PbSiO<sub>4</sub> in I-4 by DFT-PBE -> atomic volume 19.1 A^3/atom
ordered Sc<sub>0.75</sub>Al<sub>0.25</sub>N in R-3m by DFT-PBEsol -> a 3.096 Å, c 30.17 Å, D<sub>calc</sub> 4.333 g/cm3, average nearest-neighbor distance 2.174 Å
CsBa<sub>2</sub>PI<sub>2</sub> in P-6m2 by GW (G₀W₀@PBEsol) -> calculated bandgap 2.01 eV
MnVPSb in P3m1, at 2 GPa by DFT-PBEsol -> atomic volume 14.8 A^3/atom
Ag in C2/m, +2.4% isotropic strain within the (001) plane by DFT-PBE -> a 4.211 Å, cell length b 4.269 Å, c 2.893 Å, D<sub>calc</sub> 9.976 g/cm3, average nearest-neighbor distance 2.893 Å, minimum first-shell coordination distance d<sub>min</sub> of Ag 2.893 Å [lab value: unstrained Ag (Fm-3m): density = 10.5 g/cm³ (pure)]
Au<sub>6</sub>CSi<sub>2</sub> in P-62m by DFT-PBEsol -> atomic volume 16.3 A^3/atom
CaCu<sub>2</sub>ZrS<sub>4</sub> in Pc, +3.6% isotropic strain within the (100) plane by DFT-PBEsol -> atomic volume 17.8 A^3/atom
In<sub>5</sub>AlAs<sub>6</sub> in P3m1, with the lattice vectors of In<sub>5</sub>AlP<sub>6</sub> by DFT-PBE -> average nearest-neighbor distance 2.528 Å, average distance from the As site to its 4 nearest neighbors 2.548 Å
ordered Mg<sub>0.5</sub>Cd<sub>0.5</sub>Te in R3m, -3% isotropic strain within the (0001) plane by GW (G₀W₀@PBE) -> calculated bandgap 2.29 eV
ordered Sn<sub>0.5</sub>Ge<sub>0.25</sub>Si<sub>0.25</sub>O<sub>2</sub> in R3m by MACE-MPA-0+D3(BJ) (machine-learned potential) (remark: without LO-TO splitting) -> top zone-centre optical mode 1033 cm^-1
Pb2SnS2Se in Imm2 by DFT (LDA) -> atomic volume 24.9 A^3/atom
ordered Ga<sub>0.8</sub>Al<sub>0.2</sub>As<sub>0.2</sub>P<sub>0.2</sub>Sb<sub>0.6</sub> in Cm, +3% [001] uniaxial strain, lateral dimensions fixed by DFT-PBE -> energy difference ΔE with respect to the unstrained lattice 7.715 meV atom⁻¹, σ (uniaxial, tension positive) 3.018 GPa